Calculated properties

crystal	case	theory	remark	change from spin-orbit coupling in the optical effective mass (undoped host with as many holes in rigid bands) [%]
Be-substituted InSb (F-43m, 3.12% Be occupancy on the In site, 4.5×10²⁰ cm⁻³)	neutral dopants in a periodic supercell, undoped r2SCAN+rVV10 lattice parameters	r2SCAN	the same calculation in HSE06 missed its lab check	25
2H-MoS$_{2}$ (P63/mmc) substitutionally doped with niobium to 5.8×10²⁰ cm⁻³ (3.12% of the molybdenum sites)	charge-neutral periodic doped supercell of the layered bulk, at the pristine r2SCAN+rVV10 lattice parameters	r2SCAN on r2SCAN+rVV10 geometries	the same calculation in HSE06 missed its lab check	0.0